First-principles data

formula; space group; method; compression modulus [GPa]
ScRh₆C₂Te₂; Pm, no. 6; PET-OMAD-S (machine-learned potential); 140